Computed values

We ran ωB97M-V without VV10//ωB97X-D3(BJ) on gaseous LaCl3(SMe2) (name: trichloro(dimethyl sulfide)lanthanum) (remark: not checked against measurements) and found that its mean static electronic polarizability is 19.8 Å³.